hexagonal SnLiAs (P6₃mc) | r2SCAN+rVV10 | heat of formation: -0.4 eV/atom
monoclinic V₆SiC₃ (P2₁/m), wavelength: 633, thickness: 10 | GGA-PBEsol | b* value: 4 | CIE 1976 a,b chroma: 4 | flat-surface absorptance averaged over the solar spectrum: 41 % | luminous transmittance in daylight (10 nm film): 21 % | spectral bandwidth of optical hyperbolicity: 0.00 eV | ΔR between polarizations at 633 nm: 1 points
monoclinic calcium dialuminate (C2/c) | r²SCAN | D_calc: 2.90 g/cm³ | formation energy with respect to competing phases: 2 meV atom⁻¹ | E_coh: 6.34 eV/atom; vs lab value: density 2.91 g/cm³ (293 K)
tetragonal InHg₂Pd₅ (I4/mmm) | r²SCAN | theoretical bandgap: 0.0 eV
Sr2AuN (Cmcm), (001) surface | r²SCAN | surface energy γ: 0.5 J/m^2
Cu3MgFe2O8 (C2/m) | r2SCAN+U | D_calc: 3.68 g/cm³ | formation energy with respect to competing phases: 175 meV atom⁻¹ | DOS at EF: 0.09 per eV per atom
BeGeN2 (I-42d), temperature: 300 | r²SCAN | c-axis lattice thermal conductivity at 300 K from the Boltzmann transport equation with r2SCAN: 88.18 W/(m K)
orthorhombic SnGeO₄ (Cmmm), (100) surface plane | r²SCAN | surface energy γ: 1.4 J/m^2
ThMg4Rh2 (P42/mnm) | r²SCAN | magnetic moment per atom: 0.0 μ_B/atom
rhombohedral Sc₂SiTe (R3̄m) | r²SCAN | heat of formation: -1.1 eV/atom
triclinic InZn₃CuS₅ (P1) | HSE | theoretical bandgap: 2.2 eV
kesterite-type CZTS, temperature: 300, bands: hse06, carriers: electrons, doping: 19 | phonons at Γ and the response to a field (r2SCAN) | static relative permittivity supplied to AMSET: 11.8 | effective polar optical phonon energy: 36 meV